According to vdW-DF, LiPd4In (F-43m) has a theoretical E_g of 0.0 eV.